{"formula": "FePt3Cu4", "sg": "P-1, no. 2", "xc": "DFT-r2SCAN", "magnetic moment per atom [Bohr magnetons per atom]": 0.42}
{"formula": "Pd3Ni7", "sg": "C2/m", "xc": "DFT-HSE06", "magnetic moment per atom [Bohr magnetons per atom]": 0.71}
{"formula": "RuCo4Ni", "sg": "Amm2", "xc": "DFT-HSE06", "magnetic moment per atom [Bohr magnetons per atom]": 1.61}
{"formula": "Eu2RuH6(110) surface", "sg": "Fm-3m, no. 225", "case": "t_film = 5.2 Å", "xc": "DFT-PBEsol", "magnetic moment per atom [Bohr magnetons per atom]": 1.56}